formula  space group  case  method  result
ordered Al1.5InGa0.5NAs2  Cm, No. 8  -  vdW-DF  near-Fermi-level density of states (DOS, window half-width ≈ 0.4 eV) 0.166 states/eV per atom
TaWMo4Al2  R-3m, No. 166  hafnium-on-tantalum substitution (Hf_Ta), 1 in 4  HSE12s  near-Fermi-level density of states (DOS, window half-width ≈ 0.4 eV) 0.832 states/eV per atom
ordered Ta0.5Nb2.5VC2  Pm, No. 6  neutral vacant vanadium site (Va_V) (site 1 of 2), 24-atom cell  r²SCAN  near-Fermi-level density of states (DOS, window half-width ≈ 0.4 eV) 0.502 states/eV per atom
NpB2  P6/mmm, No. 191  -  r²SCAN  near-Fermi-level density of states (DOS, window half-width ≈ 0.4 eV) 0.784 states/eV per atom; highest spin magnetic moment among all atomic sites 2.936 μ_B